{"formula": "gaseous RuO(N(CH3)2)F3", "xc": "r2SCAN-D4//ωB97X-D3(BJ)", "singlet–triplet gap (ET − ES) [kJ/mol]": 44.9}
{"formula": "a-In-Zn-O (cation ratio In:Zn = 1:1)", "case": "In atom (bonded to 6 O; 3.36 Å from the defect) at an O vacancy holding two H (charge +2; as one H on metal and a hydroxyl; the missing O was bonded to 2 In and 1 Zn; nearest metals Zn at 1.9 Å, In at 2.0 Å, In at 2.3 Å, In at 3.2 Å and In at 3.4 Å)", "xc": "LAK on r2SCAN geometries", "remark": "such values missed their lab check, which had only other elements; a learned potential made the glass", "¹¹⁵In NQCC (C_Q) [MHz]": -136}